DFT-r2SCAN gives Sb on N's site in wurtzite GaN [P63mc] (charge 0, atom: Ga with 3 N at 1.94 Å and 1 Sb at 2.37 Å, 2.4 Å from the defect) a Ga Bader charge q (ground state) of 1.32 e and a change in Ga Bader charge relative to the perfect crystal of -0.29 e.
DFT-r2SCAN predicts that monoclinic Ga2O3 [C2/m] (β-Ga₂O₃ prototype, setting b < c < a, cell angle β of 104°) has a Bader charge of Ga (on the site beside 4 O) of 1.92 e, a Bader charge of O (on the site beside 3 Ga) of -1.30 e, a Bader charge of O (on the site beside 4 Ga) of -1.31 e and a Bader charge of Ga (on the site beside 6 O) of 2.00 e.